crystal  space group  functional  result
CaSc2HfTe6  P-31m  r2SCAN+rVV10  bulk modulus 33 GPa
ScHf2NbC3N  R3m  r2SCAN  average volume per atom 11.9 Å³ per atom